DFT results

At the r2SCAN+rVV10 level, one HF molecule in amorphous-phase SiO2 (solute at rest in its lowest-energy site in one amorphous cell, centred 2.57 Å from the nearest atom of the solute-free host, minimum solute–host separation r(H–O) = 1.66 Å) (remark: a learned potential made the glass) shows a maximum guest harmonic frequency in the frozen-host approximation of 3550 cm⁻¹, a rigid-host harmonic frequency ω of guest mode 2 (in descending order of frequency) of 760 cm⁻¹, a 3rd highest harmonic vibrational wavenumber of the guest in the rigid glass of 620 cm⁻¹, a harmonic wavenumber ν̃ of the 4th highest guest mode in a rigid glass matrix of 200 cm⁻¹, a harmonic wavenumber ν̃ of the 5th highest guest mode in a rigid glass matrix of 100 cm⁻¹ and a harmonic wavenumber ν̃ of the 6th highest guest mode in a rigid glass matrix of 60 cm⁻¹.